Simulation summary

* NaLiCa4Sb2O2 (#123): r²SCAN+rVV10 net magnetic moment μ 0.0 μ_B/atom
* PtSnO4 (platinum tin oxide) (#31): r²SCAN net magnetic moment μ 0.0 μ_B/atom
* Li2HgGeTe4 (I-42m): r²SCAN calculated energy band gap 0.8 eV
* Tl2CuCdInTe4 (#8), spin polarisation off: r²SCAN calculated density 7.25 g/cc, E_coh 2.64 eV/atom
* Ni5O8 (nickel oxide) (#2): r²SCAN+U calculated density 5.84 g/cc, energy relative to the most stable decomposition products 93 meV atom⁻¹
* Li2HgSnSe4 (lithium mercury tin selenide) (#82), temperature: 300: Boltzmann equation in PET-MAD, on a structure that the potential relaxed and DFT didn't directionally averaged lattice contribution to the thermal conductivity at 300 K (MLFF + BTE) 1.70 W/mK, κL along the highest-κL direction (BTE, MLIP, 300 K) 1.76 W/mK, smallest eigenvalue of κ_lat (ML potential, phonon BTE, T = 300 K) 1.57 W/mK, κL,max/κL,min at 300 K (MLIP, BTE) 1.12, direction-averaged LTC in the isotopically pure limit at 300 K (MLP-based phonon BTE) 1.72 W/mK, mean ratio of phonon linewidth to phonon frequency at 300 K from the Boltzmann equation with MLIP force constants 2.32 %
* SmNi2B2C (I4/mmm): r²SCAN intrinsic resistivity at 300 K 21 μΩ-cm
* Hf2SnO6 (hafnium tin oxide) (#14): r²SCAN mean atomic volume 12 Å3/atom
* Y2Sc2Te3Se2S2 (#2), temperature: 600, bands: hse06, carriers: holes, doping: 19: perturbation theory (r²SCAN) electronic dielectric constant supplied to AMSET 20.4
* YNbB4 (yttrium niobium boride) (#55), (010) surface plane: r²SCAN γ_surf 2.6 J/m2
* LiAuIn2 intermetallic (#225): r²SCAN+rVV10 calculated density 9.42 g/cc, energy relative to the most stable decomposition products 76 meV atom⁻¹, E_coh 2.99 eV/atom, density of states at the Fermi level 0.25 per eV per atom
* CuCoVO4(OH) (#19): r²SCAN bulk elastic modulus 82 GPa
* Mg2NbB6 (P6/mmm): r²SCAN net magnetic moment μ 0.0 μ_B/atom
* Rb4NaLu3Ta2O12 (#5): r²SCANh calculated energy band gap 5.0 eV
* Ac2Nb2O7 (actinium niobium oxide) (#227): r²SCAN width of the transparency window above the lowest plasmon 0.00 eV, CIELAB chroma 5, CIE 1976 lightness (L*) 42, colour coordinate a* -4, CIE b* -3, lowest principal plasma energy 0.81 eV
* ThAsTe2 (Cmcm): r²SCAN+rVV10, for the best-conducting or the mean polarisation (remark: above a zero of ε1 at 2.74 eV that is too damped to count) first plasmon energy Ep (best-conducting or mean polarisation) 16.52 eV
* Cu2Ta4O11 (copper tantalum oxide) (#5): r²SCAN+U calculated density 8.15 g/cc, energy relative to the most stable decomposition products 25 meV atom⁻¹
* Sr3Ca2Pt4Zn2P6 (P-3m1): r²SCAN modulus of rigidity (G) 42 GPa
* Cu2In3Sn (Fmm2): GGA-PBEsol ΔHf 0.0 eV/atom
* Hf4Co4SnSb3 (hafnium cobalt tin antimonide) (#215): r²SCAN modulus of rigidity (G) 69 GPa, Young modulus 181 GPa
* CsBaGaSnTe4 (P21/c): r²SCAN+rVV10 modulus of rigidity (G) 9 GPa, Young modulus 24 GPa
* MgAuGa intermetallic (#62), (100) surface plane: r²SCAN γ_surf 0.8 J/m2
* Li4MoO5 (lithium molybdenum oxide) (#79): r²SCAN+U calculated density 3.82 g/cc, energy relative to the most stable decomposition products 33 meV atom⁻¹
* cubic GaSb: HSE calculated energy band gap 0.9 eV; vs lab value: band gap 0.7 eV (sphalerite)